Ga4HoTi2(101) surface (I4/mmm), outermost layer 2 Ga, subsurface Ti by r2SCAN -> direction-averaged surface stress (tensile positive) 1.1 N/m
FeNiO5P(010) surface (Pnma), outermost layer a half layer of Ni, subsurface O, from the bulk band edges by r2SCAN+U -> E_vac − E_VBM 6.95 eV